Simulation summary

monoclinic HfV3O9 [Cc, #9] was studied in r2SCAN+U, where its stiffness coefficient c11 equals 58.0 GPa, its stiffness coefficient c12 equals 22.3 GPa, its stiffness coefficient c13 equals 10.7 GPa, its stiffness coefficient c22 equals 82.0 GPa, its stiffness coefficient c23 equals 35.0 GPa and its stiffness coefficient c33 equals 68.8 GPa.
rhombohedral Ti3IrTe8 [R-3m, #166] was studied in r2SCAN+rVV10, where its DOS at EF with SOC equals 0.42 per eV per atom.
Within r2SCAN+rVV10, orthorhombic CsPbInSe3 [Cmcm, #63] is found to have an E above hull of 59 meV/atom, a cohesive energy (E_coh) of 3.38 eV atom⁻¹, a volumetric mass density of 5.63 g/cm^3 and a formation energy with SOC of -0.898 eV atom⁻¹.
tetragonal Sr5Ge2Bi [I4/mcm, #140] was studied in r2SCAN, where its Bi quadrupolar coupling constant CQ (absolute value) equals 115 MHz and its highest ν_NQR(Bi) equals 19.2 MHz.